Calculated properties

the sublimation of 2 NbOCl3(s) to Nb2Cl6O2(g) (chain-type crystal, SG P-421m, 4 f.u./primitive cell) was studied in PBE0-D4//rev-vdW-DF2 (remark: the same calculation in rev-vdW-DF2 missed its lab check on differences between like compounds), where its static-lattice sublimation energy equals 175.4 kJ/mol and its enthalpy change on sublimation at 298 K equals 171.6 kJ/mol. Within B2GP-PLYP-D3(BJ)//ωB97X-D3(BJ), the gas-phase dissociative ionization e⁻ + SOCl → SCl⁺ + O + 2 e⁻ (remark: not checked against measurements) is found to have a thermodynamic threshold energy at 0 K of 14.21 eV. An I atom (in HfI3; bonded to Hf; accepting an H bond from N; one of 3 alike) of the adsorbed product of the step N-H* + HfI4 → N-HfI3* + HI on β-Si3N4(0001) surface with 6.0 NH2 and 6.0 NH groups per nm² (areal coverage of 0.67 per square nanometer) was studied in HSE06 ΔSCF on r2SCAN+rVV10 geometries (remark: its lab check passed, but had no case like this; the product may have lower forms), where its iodine 3d5/2 ionisation energy referred to the adsorbate-free surface's vacuum level after calibration against a single measured line equals 622.42 eV. CH3CH2OH* dissociation to CH3CH2O* + H* on Cl/Rh(111) with 6.0 Cl atoms/nm² (A = 1.01 nm²) was studied in harmonic transition-state theory on r2SCAN+rVV10//rev-vdW-DF2 (remark: the same calculation in rev-vdW-DF2 missed its lab check on clean surfaces' barriers; the slab's lower magnetic state isn't used), where its log10 of the rate constant of the forward reaction in s⁻¹ at 200 °C equals 2.5, its log10 of the rate constant of the forward reaction in s⁻¹ at 300 °C equals 4.3, its log10 of the rate constant of the forward reaction in s⁻¹ at 400 °C equals 5.6 and its base-10 logarithm of the per-site reverse rate constant in s⁻¹ at 300 °C and unit coverages equals 7.2. Within r2SCAN+rVV10, the reaction O-H* + MoO2Cl2 → O-MoO2Cl* + HCl at a full inhibitor layer of trichloro(propyl)silane (bound by Si(nPr)Cl3 + H* → SiC3H7Cl2* + HCl; 2.7 per nm²), less one molecule per cell, on a-Al2O3 slab with 7.2 surface OH per nm² (supercell area of 1.11 nm²) (remark: not checked against measurements; one patch of a glass that a learned potential made; the slab has a lower form) is found to have a reaction energy to the adsorbed products, relative to the separated reactants of -0.88 eV and a reaction energy from the separated reactants to the separated products of -0.35 eV. the aqueous cleavage of the Ge-Ge bond of Ge(SiH3)2(OH)-GeH3 (a cluster model of SiGe) by HF2⁻ (3 further explicit waters, etchant at 1 mol/L, direct path with no adduct) was studied in ωB97M-V/SMD//B3LYP-D4 (remark: this method missed its lab check; ωB97M-V's barriers for Ge and SiGe are far above those from measured etch rates), where its gas-phase electronic term ΔE‡_gas of the Gibbs energy of activation at 25 °C equals 44.4 kJ/mol, its contribution of implicit solvation to the free energy of activation at 25 °C equals 42.3 kJ/mol, its ΔZPE term of the free-energy barrier ΔG‡ at 25 °C equals -5.2 kJ/mol, its thermal enthalpy term in the activation free energy at 25 °C equals -0.2 kJ/mol and its ΔG‡ − ΔH‡ at 25 °C (entropic term, −TΔS‡) equals 52.9 kJ/mol. Within r2SCAN+rVV10//rev-vdW-DF2, HCOOH* → CHOH* + O* on Ru(0001) already carrying 5.9 × 10¹⁴ CO/cm² (A = 1.02 nm²) (remark: the same calculation in rev-vdW-DF2 missed its lab check on clean surfaces' barriers) is found to have an energy barrier for the surface reaction from the adsorbed initial state of 0.97 eV and a ΔE_TS relative to the clean surface (gas-phase reference for both) of 0.24 eV. The etch step (*O)2SiF2 + HF(g) + NH3(g) → (*O)SiF3 + *OH + NH3(g) (HF breaking the Si-O back bond, with NH3 as the proton's relay; once the site has reacted with 1 HF) on amorphous SiO2 surface bearing 4.1 OH per square nanometre (site with one Si atom initially bonded to two F (1.57, 1.58 Å) and two O (1.59, 1.61 Å), 1.45 nm² surface cell) was studied in r2SCAN+rVV10 (remark: this method missed its lab check on barriers; a higher saddle may lie on the way; one patch of a glass that a learned potential made; one site of one small amorphous model; the surface is metastable, as it has a lower form), where its reaction barrier with respect to the adsorbed reactant equals 0.59 eV, its energy of the TS referenced to the separated reactants equals -1.26 eV, its reverse activation energy from an intermediate equals 0.52 eV and its effective barrier including desorption, defined as the largest rise from any state to a later state equals 1.18 eV. Interstitial H in zinc-blende GaP (space group F-43m) (in the lowest form on its migration path) was studied in GGA-PBEsol (remark: not checked against measurements), where its minimum eigenvalue of the elastic dipole tensor P(q = -1), electron chemical potential at the VBM (positive for a defect that expands the host) equals -0.8 eV, its elastic dipole P_mid (intermediate eigenvalue, positive for outward expansion of the crystal), charge -1, E_F = VBM equals 1.3 eV and its elastic dipole tensor, max. principal value (q = -1, E_F at VBM, > 0 for expansion) equals 1.3 eV. Within r2SCAN+rVV10, single cadmium adatom on a suspended hexagonal SiO2 bilayer without defects (remark: not checked against measurements) is found to have a penetration barrier through the sheet from the landing site of 1.45 eV. Within HSE06 on r2SCAN geometries, an In atom (bonded to 5 O at 2.01 to 2.34 Å) in amorphous InGaZnO4 with a low mass density of 4.75 g cm⁻³ (melt-quench model no. 6, without defects) (remark: such values missed their lab check, which had only other elements; a learned potential made the glass) is found to have a ¹¹⁵In NMR quadrupolar coupling parameter C_Q of -234 MHz. Within ωB97M-V//ωB97X-D3(BJ), the gas-phase dissociative electron attachment e⁻ + SiF2Br2 → SiF2Br + Br⁻ (remark: not checked against measurements) is found to have a thermodynamic threshold energy at 0 K of 0.85 eV. gaseous ZnMe(OtBu) (name: (tert-butoxo)(methyl)zinc) was studied in B2GP-PLYP-D3(BJ)//ωB97X-D3(BJ) (remark: not checked against measurements; the ion is at best metastable), where its adiabatic electron affinity equals -0.24 eV and its vertical detachment energy of the anion equals 0.78 eV. a t-HfO2 (101) slab in vacuum (P42/nmc, 5 cation layers) (indexed in a 3.6 × 3.6 × 5.2 Å basis, double-sided H2O adsorption, 3 per side per 45 Å² cell) was studied in PBEsol on r2SCAN+rVV10 geometries (remark: not checked against measurements; it may have no barrier to the lower form; only metastable), where its relative energy ΔE taking the bulk m-phase (P21/c) and isolated H2O at 0 K as zero equals 111.0 meV per cation. A Zn atom (bonded to 4 O; 3.40 Å from the defect) at an O vacancy holding two H (charge +2; as one H on metal and a hydroxyl; the missing O was bonded to 1 Ga and 3 Zn; nearest metals Ga at 1.9 Å, Zn at 1.9 Å, Zn at 2.1 Å, Zn at 2.8 Å and Zn at 3.3 Å) in amorphous Ga-Zn oxide (Ga:Zn = 1:2) was studied in r²SCAN (remark: such values missed their lab check; a learned potential made the glass), where its nuclear quadrupole coupling constant C_Q of ⁶⁷Zn equals -14.0 MHz and its electric field gradient asymmetry parameter equals 0.87. The reaction Ge2H6(g) → GeH3* + GeH3* (dissociative adsorption; GeH3 goes to the Si atom and GeH3 to the As atom) at the two atoms of one dimer (bare Si and bare As) on otherwise H-covered Si(001)-2×1 (2.36 nm² cell) was studied in HSE06-D3(BJ)//r2SCAN+rVV10 (remark: r2SCAN+rVV10 missed its lab check on barriers; its electronic state is in doubt), where its reverse barrier equals 0.84 eV.